TiV₂MoO₁₀ (#75); PBEsol+DMFT; largest lasting moment of a d shell in the paramagnet 0.016 μB; largest instantaneous moment of a d shell 1.194 μB
HfSn₄SSe₉, substitutional P on the Se site (site 2 of 9) in a sheet, 1 in 18; AM05 (remark: doubtful); net spin moment of the cell 0.333 μB; largest spin moment on one atom 0.158 μB
Fe11Co5 (P4/mmm), neutral Fe vacancy (site 2 of 4), 32-atom cell; DFT (r2SCAN); mean outward shift of the defect site's first shell of neighbours -0.082 Å; largest shift of a host atom 0.082 Å
(001)-oriented Hf₂Ta₃ surface (#12), 14.5 Å film; DFT (r2SCAN); mean distance to the nearest neighbour 2.793 Å; distance between the film's outermost nuclei 13.89 Å; shortest distance between two atoms 2.660 Å